HSEsol gives the (10-10) surface of NbIr3 [P63/mmc] (9.6 Å film) a density of states within about 0.2 eV of the Fermi energy of 0.589 states/eV per atom.
HISS+SOC predicts that the (110) facet of HgSnBi₂ [Fm-3m, no. 225] (10.8 Å thick film) (remark: doubtful) has a density of states within about 0.2 eV of the Fermi energy of 0.356 states/eV per atom.
v2-sregTM predicts that the (100) facet of ordered Sr₀.₇Ca₀.₃ [P-1, no. 2] (11.1 Å thick film) (remark: doubtful) has a density of states within about 0.2 eV of the Fermi energy of 1.454 states/eV per atom.
optB88-vdW predicts that Hf₂PtGa₂ [C2/m, no. 12] has a density of states within about 0.2 eV of the Fermi energy of 0.685 states/eV per atom.
HISS gives the (100) facet of Hf₂TiIrO₈ [Cmm2, no. 35] (10.0 Å thick film) a density of states within about 0.2 eV of the Fermi energy of 0.087 states/eV per atom, a spin polarization ratio near the Fermi energy of -100 % and a maximum atom-resolved spin moment of 1.027 Bohr magnetons.
optPBE-vdW gives the (111) surface of Cs2TaI6 [Fm-3m] (13.1 Å film) a density of states within about 0.2 eV of the Fermi energy of 1.168 states/eV per atom.
vdW-DF-cx gives Hf₂TaNbGe₂ [Immm, no. 71] a density of states within about 0.2 eV of the Fermi energy of 0.477 states/eV per atom.
mBEEF gives the (100) facet of LaIrPtSi₂ [P4/nmm, no. 129] (4.2 Å thick film) a density of states within about 0.2 eV of the Fermi energy of 0.802 states/eV per atom.
PBEsol gives the (101) facet of YCu₄Al₂ [I4/mmm, no. 139] (4.0 Å thick film) a density of states within about 0.2 eV of the Fermi energy of 0.583 states/eV per atom.
r2SCAN gives the (010) surface of La2YRhPd2Sn3 [Amm2] (6.5 Å film) a density of states within about 0.2 eV of the Fermi energy of 0.685 states/eV per atom.
HSE06 predicts that the (100) surface of Nb2MoGa2 [P4/mbm] (6.7 Å film) has a density of states within about 0.2 eV of the Fermi energy of 0.600 states/eV per atom.
PBEsol predicts that the (11-20) facet of CoAg₂Al₂ [R3m, no. 160] (4.2 Å thick film) has a density of states within about 0.2 eV of the Fermi energy of 0.765 states/eV per atom, a spin polarization ratio near the Fermi energy of -24.78 % and a maximum atom-resolved spin moment of 1.598 Bohr magnetons.
PBEsol gives Sr5CaZn4 [P4/mmm] a density of states within about 0.2 eV of the Fermi energy of 0.775 states/eV per atom, a Voigt–Reuss–Hill shear modulus of 15.64 GPa, an aggregate Young's modulus Y (VRH) of 38.56 GPa, an elastic constant C11 of 41.99 GPa, an elastic constant C12 of 15.79 GPa and an elastic constant C13 of 15.08 GPa.
r2SCAN gives a slab cut parallel to the (001) plane of Ti₂As (t ≈ 14 Å, outermost Ti atoms replaced with V) a density of states within about 0.2 eV of the Fermi energy of 0.734 states/eV per atom.
WC predicts that a slab cut parallel to the (001) plane of Ag₄Cu (film thickness ~9 Å, {111}-oriented with respect to the parent cubic axes) has a density of states within about 0.2 eV of the Fermi energy of 0.301 states/eV per atom.
HSE06 gives the (100) surface of PdAu6In2 [C2/m] (8.9 Å film) (remark: doubtful) a density of states within about 0.2 eV of the Fermi energy of 0.223 states/eV per atom.